DFT results

Mn4STe3 in R3m, no. 160
functional: BLYP
remark: not the ground state; doubtful: it includes the strain energy of another functional's geometry
heat of formation: -0.28 eV/atom

AgCuSb in F-43m, no. 216, ε_biax = -4.5% in the (001) plane, all other strains zero
functional: HSE06
remark: without LO-TO splitting
highest-frequency Γ mode without LO–TO splitting: 214 1/cm

LiIn2NbO6 in R3, no. 146
functional: r²SCAN
computed energy band gap: 3.51 eV

AgNbO3 in R-3c
functional: PBEsol
density ρ: 6.939 g/cm³
average nearest-neighbour interatomic distance: 2.061 Å
unit-cell parameter a: 5.461 Å
lattice parameter c: 13.83 Å
⟨d⟩ from the Nb site to its 6 NNs: 1.991 Å
experiment: AgNbO3 (phase not stated): density = 6.8 g/cm³ (theoretical (X-ray) density)